First-principles data

crystal & space group & case & method & remark & result & experiment \\
\hline
InAl5P4Sb2 & P3m1 & - & DFT-HSE06 & doubtful: it includes the strain energy of another functional's geometry & E$_{form}$ -0.43 eV atom⁻¹ & - \\
CsRbPbBrI$_{3}$ & Imm2 & - & TASK & - & direction-averaged hole mass m$_{h}$ (harmonic mean) 0.352 m₀ & - \\
Li$_{2}$Ga & Cmcm & +1% strain applied along the [010] axis & LDA (VWN) & - & DOS near E$_{F}$ (about ±0.2 eV) 0.239 states/eV per atom & - \\
SrCaPtAu & F$\bar{4}$3m & - & BLYP & - & DOS near E$_{F}$ (about ±0.2 eV) 0.505 states/eV per atom; mean carrier speed at the Fermi energy 6.543 10⁵ m/s & - \\
MgScZnGa & Pmmm & - & HISS & - & lowest Γ-point phonon frequency excluding acoustic modes (imaginary reported as negative) 83.54 1/cm & - \\
HfNiCuAl & Imm2 & - & r2SCAN+rVV10 & - & DOS near E$_{F}$ (about ±0.4 eV) 0.427 states/eV per atom & - \\
Rb$_{2}$K$_{2}$BeP$_{2}$ & R3m & - & TASK & - & direction-averaged hole mass m$_{h}$ (harmonic mean) 3.037 m₀ & - \\
Mg$_{3}$SiO & Pm$\bar{3}$m & - & DFT-r2SCAN & - & lowest Γ-point phonon frequency excluding acoustic modes (imaginary reported as negative) 176.4 1/cm & - \\
Ba$_{2}$Zn$_{2}$Al & Immm & - & DFT-HSE06 & - & DOS near E$_{F}$ (about ±0.2 eV) 0.647 states/eV per atom; polycrystalline shear modulus in the Voigt-Reuss-Hill approximation 15.33 GPa; VRH-averaged elastic modulus E 38.77 GPa; Poisson's ratio (Voigt–Reuss–Hill average) 0.264; longitudinal sound velocity v$_{l}$ (polycrystalline) 3.207 km/s; S-wave velocity of the polycrystalline material 1.816 km/s & - \\
InB$_{4}$NSb$_{4}$ & R3m & - & PET-MAD-S 1.6 (machine-learned potential) & - & E$_{form}$ 0.19 eV atom⁻¹ & - \\
Ag$_{2}$YGaSe$_{4}$ & I$\bar{4}$ & - & DFT-HSE06 & - & volume 27.9 Å³/atom & - \\
Ti$_{4}$C & I4$_{1}$/amd & - & DFT-HSE06 & - & calculated energy gap 0.00 eV & - \\
YSc$_{2}$In$_{2}$N$_{5}$ & Cm & (001) biaxial strain, ε$_{∥}$ = +4.5%, ε$_{⊥}$ = 0 & DFT-HSE06 & - & calculated energy gap 2.25 eV & - \\
ordered Si$_{0.5}$Ge$_{0.5}$ & R$\bar{3}$m & under biaxial strain of +1% in the (11$\bar{2}$0) plane & DFT-PBEsol & - & calculated energy gap 0.15 eV & Si0.5Ge0.5 (alloy, amorphous): optical gap 1.43 eV (film, hydrogenated a-Si,Ge:H, about 50 at.% Ge, magnetron sputtered, Tauc plot) \\
SrLaCo2N2 & P-4m2 & on the lattice of SrLaRh2N2 & DFT-PBEsol & - & magnetization M 0.12 μB/atom & - \\
WAl & P6$_{3}$/mmc & lattice parameters set to TaAl values & DFT-r2SCAN & - & mean nearest-neighbour distance 2.856 Å; mean distance between the tungsten site and the 12 closest atoms 2.889 Å & - \\